Sc4FeRu3 (Im-3m, No. 229) by r2SCAN → mixing energy relative to ScFe and ScRu in the Pm-3m structure -4.823 meV atom⁻¹, Poisson's ratio (Voigt–Reuss–Hill average) 0.465, polycrystalline longitudinal sound velocity 4.877 km/s, S-wave velocity of the polycrystalline material 1.249 km/s, Θ_D (elastic) 166.8 K